r²SCAN+rVV10 run on bare Al(111) surface, surface Al atom (bonded to 8 Al, and to Ru of the adsorbate; 0.2 Å above the adsorbate-free surface's top heavy atom) beside the adsorbed product of the step RuCp2 → Ru(C5H5)* + C5H5*, coverage 0.91 per nm² (remark: the product may have lower forms) finished: shortest bond length Al-Al = 2.76 Å, longest bond length Al-Al = 2.98 Å, bond length Al-Ru (to the adsorbate) = 2.66 Å